GGA-PBE predicts that hexagonal Sn (0001) (space group P6₃/mmc) (H-terminated 7.7 Å slab) has an electron affinity of 4.6 eV. GGA-PBEsol predicts that monoclinic Nb1 O5 Ta1 (010) (space group Cm) (9.6 Å thin film) has an electron affinity of 4.1 eV. rev-vdW-DF2 gives a sheet of Pb4SSe2Te (space group Cm) (2 layers) (remark: doubtful) an electron affinity of 3.7 eV. PBE+D3(BJ) predicts that a 2D sheet of 3R-MoSSe (4 monolayers) (remark: doubtful) has an electron affinity of 3.6 eV. AM05 predicts that hexagonal Ga2 In1 P3 (10-10) (space group P6₃mc) (6.8 Å thin film) has an electron affinity of 3.7 eV. GGA-PBEsol gives a (110)-cut slab of Mg1 O1 (≈12-Å-thick layer) an electron affinity of 2.5 eV. r²SCAN predicts that wurtzite AlP (11-20) (space group P6₃mc) (5.8 Å thin film) has an electron affinity of 4.3 eV. revPBE predicts that rhombohedral Al2 As1 P1 (11-20) (space group R3m) (5.9 Å thin film) has an electron affinity of 5.0 eV.